Q: What does r2SCAN+U give for Ga3MoO6 (P21/m, monoclinic)?
A: The bulk modulus is 174 GPa.

Task: estimate the PBEsol+DMFT at 600 K with a fixed double counting result for In3Ti2S8 (Imm2, orthorhombic) (double counting: fixed, bands: pbesol, kelvin: 600).
Answer: magnetic ions' share of the states at the poorer edge of the gap by DMFT, taken as 0 if there is no gap or a wide band sets it 0.00 %

Q: What does r2SCAN give for Ti2Ag (P-3m1, trigonal) (remark: the magnetic order is undecided)?
A: The largest atomic moment is 0.22 μB, the magnetisation is 0.00 T, the size of the spin polarisation at Fermi level is 0.00 % and the lead of parallel spins over the best other order is -0.3 meV per magnetic atom.

Q: What does r2SCAN give for Fe2Be17 (R-3m)?
A: The net moment is 0.00 μB per atom.

Q: What does HSEsol give for LiGaSiSe4 (I-4, tetragonal)?
A: The calculated band gap is 3.69 eV.

Task: estimate the r2SCAN result for LiCa2NiN2 (P42/mnm, tetragonal).
Answer: density 3.18 g/cm³, energy above competing phases 18 meV/atom and cohesive energy 4.09 eV/atom

Q: What does r2SCAN+rVV10 give for Zn3O2S (P42/mnm, tetragonal)?
A: The net moment is 0.00 μB per atom.

Q: What does PBEsol+DMFT at 600 K with a fixed double counting, paramagnetic give for NiPd2 (Immm, orthorhombic) (double counting: fixed, bands: pbesol, kelvin: 600)?
A: The paramagnet's gap by DMFT is 0.0 eV, the mass enhancement by DMFT is 2.00, the electronic heat capacity coefficient γ by DMFT, per formula unit is 33.8 mJ/(mol K²), the paramagnet's largest lasting local moment along one axis by DMFT is 0.70 μB and the largest instantaneous local moment along one axis by DMFT is 1.07 μB.